We ran r²SCAN on a (001)-oriented scheelite-type CaMoO4 surface and found that its ionization potential is 7.7 eV. When a (011)-oriented orthorhombic Ba2O7P2 surface is calculated with r2SCAN+rVV10, the ionization potential is 5.2 eV. When a (100)-oriented surface of lead titanium oxide PbTiO4 (space group I4_1md) is calculated with r²SCAN, the ionization potential is 7.5 eV. We ran r²SCAN on a (11-24)-oriented surface of potassium zinc phosphide KZnP (space group P6_3/mmc) and found that its ionization potential is 3.6 eV. When a (310)-oriented surface of barium copper sulfide Ba2Cu2S3 (space group C2/m) is calculated with r²SCAN, the ionization potential is 3.5 eV. We ran r²SCAN on a (100)-oriented FNbO4Zr surface (space group P222_1) and found that its ionization potential is 8.6 eV. When a (010)-oriented surface of potassium copper zirconium selenide KCuZrSe3 (space group Cmcm) is calculated with r²SCAN, the ionization potential is 2.1 eV. We ran r²SCAN on a (100)-oriented Ag2CdS2Se2Si surface (space group C2) and found that its ionization potential is 5.2 eV. We ran r²SCAN on a (100)-oriented surface of cadmium zinc sulfide Cd2ZnS3 (space group Imm2) and found that its ionization potential is 6.2 eV. When a (100)-oriented surface of magnesium cadmium bromide MgCdBr4 (space group I-4) is calculated with r²SCAN, the ionization potential is 7.5 eV. When the (10-1) surface of HgTeO3 (space group P-1) is calculated with r²SCAN, the ionization potential is 6.4 eV. When a (102)-oriented surface of cadmium beryllium selenide CdBeSe2 (space group I-42d) is calculated with r²SCAN, the ionization potential is 6.1 eV. When a (131)-oriented surface of magnesium nickel oxide Mg2NiO3 (space group C2/m) is calculated with r2SCAN+U+rVV10, the ionization potential is 5.0 eV. We ran r²SCAN on a (131)-oriented Ca2Na3S6Sb surface (space group C2/m) and found that its ionization potential is 5.4 eV. When a (001)-oriented stannite CdCu2SnTe4 surface is calculated with r2SCAN+rVV10, the ionization potential is 4.8 eV. We ran r2SCAN+rVV10 on a (130)-oriented surface of rubidium neodymium copper sulfide RbNd2CuS4 (space group Cmcm) (remark: 4f levels left out) and found that its ionization potential is 4.3 eV. When the (011) surface of BaTeS3 (space group Pnma) is calculated with r2SCAN+rVV10, the ionization potential is 5.0 eV. When a (3-1-21)-oriented surface of lithium molybdenum oxide Li2MoO4 (space group R-3) is calculated with r²SCAN, the ionization potential is 7.3 eV. We ran r²SCAN on a (100)-oriented rock salt LaN surface and found that its ionization potential is 3.0 eV. When a (001)-oriented surface of yttrium silver selenide YAgSe2 (space group P2_12_12_1) is calculated with r²SCAN, the ionization potential is 6.0 eV. When a (010)-oriented AsO5V surface (space group P2_1/c) is calculated with r²SCAN, the ionization potential is 8.5 eV. When a (111)-oriented surface of lanthanum iron gallium oxide La2FeGaO6 (space group P2_1/c) is calculated with r2SCAN+U, the ionization potential is 5.7 eV. When the (001) surface of Cs2MgF4 (space group I4/mmm) is calculated with r²SCAN, the ionization potential is 5.9 eV. We ran r²SCAN on a (21-34)-oriented surface of gadolinium indium oxide Gd3InO6 (space group R-3) and found that its ionization potential is 4.7 eV. We ran r2SCAN+rVV10 on a (0001)-oriented surface of tetradymite (Bi14S8Te13) and found that its ionization potential is 5.5 eV. We ran r²SCAN on a (101)-oriented surface of sodium tantalum nitride NaTaN2 (space group I-42d) and found that its ionization potential is 3.7 eV. When a (11-24)-oriented B8 MgTe surface is calculated with r2SCAN+rVV10, the ionization potential is 5.3 eV. When a (101)-oriented surface of cupromolybdite (Cu3Mo2O9) is calculated with r²SCAN, the ionization potential is 6.7 eV. We ran r²SCAN on a (0001)-oriented ilmenite-type CuO3V surface (space group R-3) and found that its ionization potential is 4.8 eV. We ran r2SCAN+rVV10 on the (0001) surface of Ge2P2Se5 (space group P-3m1) and found that its ionization potential is 5.1 eV. We ran r²SCAN on a (010)-oriented surface of magnesium zinc sulfide Mg2ZnS3 (space group Cc) and found that its ionization potential is 6.7 eV. We ran r2SCAN+rVV10 on the (110) surface of SrGa2B2O7 (space group Cmcm) and found that its ionization potential is 6.6 eV.